Crystal  Space group  System  Theory  Remark  Result
arsenic vacancy near the interface between HfO$_2$ and Ga-terminated GaAs(001)  -  depth 4.7 Å into GaAs from interface 1 (top cation-terminated GaAs(001)/HfO$_2$ interface), bonded to 4 Ga  TASK  one site in one model; a metastable level in HSE06; the same calculation in HSE06 missed its lab check  thermodynamic charge transition level ε(+1/0) referenced to the GaAs valence band maximum 0.58 eV
ordered Hf$_{0.5}$Zr$_{0.5}$O$_2$  Pc, No. 7  tungsten-scandium pair ($\mathrm{W_{Hf}}$–$\mathrm{Sc_{Hf}}$), polar orthorhombic phase, Hf and Zr in alternate (001) planes, charge 0, spin 1/2, about C1 symmetry, nucleus: Sc with 7 O at 2.06 to 2.49 Å, part of the defect, 3.57 Å from the atom with the most spin  PBEsol on HSE06 geometries  not checked against measurements  e²qQ/h of ⁴⁵Sc -15.3 MHz
bare Al(111)  -  ordered monolayer of the carboxylic acid C12H22O2 (R-COOH → RCOO* + ½ H2, R = undec-10-enyl), 3.63 molecules per nm², 1 per cell  optB88-vdW on rev-vdW-DF2 geometries  this kind of calculation missed its lab check; such changes were mostly too negative; noisy by about 0.05 eV; a thicker slab binds a little more weakly  work function shift ΔΦ on coating -1.26 eV
low quartz (silicon(IV) oxide)  -  sodium-hafnium pair ($\mathrm{Na_{i}}$–$\mathrm{Hf_{Si}}$), spin magnetic moments of 1 and 0 μB in charge states 0 and -1, respectively  HISS  one charge is never the lowest (negative U); a lower electronic state was found; one vibration describes it poorly; such barriers missed their lab check, and real ones can be far lower  ΔE$_b$ for electron capture, q = 0 (classical, from potential energy curves along the configuration coordinate) 0.44 eV; Marcus-theory energy barrier to electron capture, initial charge 0 0.07 eV; activation barrier for capture of a hole at charge -1, Marcus model 1.02 eV